nickel molybdenum phosphide (NiMoP$_2$) [No. 194], Nb atom occupying a Mo lattice site, 1 in 8 by r²SCAN → density of states within about 0.4 eV of the Fermi energy 0.292 states/eV per atom
lanthanum vanadium germanide (LaVGe$_3$) [No. 194], Ba atom occupying a La lattice site, 1 in 6 by r²SCAN → density of states within about 0.4 eV of the Fermi energy 0.432 states/eV per atom
titanium tantalum carbide (TiTaC$_2$) [No. 166], neutral vacant Ti site, 32-atom cell by r²SCAN → density of states within about 0.4 eV of the Fermi energy 0.234 states/eV per atom
C15 ScIr2 [Fd-3m], Lu substituting for Sc, 1 in 8 by r2SCAN+rVV10 → density of states within about 0.4 eV of the Fermi energy 0.733 states/eV per atom
hcp Zn [P63/mmc], (10-10) surface, 11.5 Å film by GGA-PBEsol → density of states within about 0.4 eV of the Fermi energy 0.252 states/eV per atom
ordered In$_{0.5}$Ga$_{0.5}$P$_{0.5}$Sb$_{0.5}$ [No. 8] by GGA-PBE → density of states within about 0.4 eV of the Fermi energy 0.073 states/eV per atom
magnesium tin nitride [No. 187] by DFT-LDA (remark: doubtful) → density of states within about 0.4 eV of the Fermi energy 0.068 states/eV per atom
B2 MgY [No. 221], La atom occupying an Y lattice site, 1 in 16 by DFT-LDA → density of states within about 0.4 eV of the Fermi energy 1.041 states/eV per atom
tantalum vanadium boride (Ta$_2$VB$_6$) [No. 166], neutral B self-interstitial, 36-atom cell by GGA-PBEsol → density of states within about 0.4 eV of the Fermi energy 0.382 states/eV per atom
Ti$_3$HfCN$_3$ [No. 160], Zr atom occupying a Hf lattice site, 1 in 4 by r²SCAN → density of states within about 0.4 eV of the Fermi energy 0.346 states/eV per atom
Mn-Co-Pt-Ni compound MnCoPt$_3$Ni$_3$ [No. 99], Fe atom occupying a Pt lattice site (next to 4 Co, 4 Ni and 4 Pt), 8.33% Fe by GGA-PBE → density of states within about 0.4 eV of the Fermi energy 1.100 states/eV per atom, spin polarization P close to the Fermi level -39.85 %, net magnetic moment of the simulation cell (spin only) 36.02 μB, largest single-site spin moment (m$_{max}$) 3.532 μB
bcc molybdenum, substitutional W atom, 12.5% W by r²SCAN → density of states within about 0.4 eV of the Fermi energy 0.536 states/eV per atom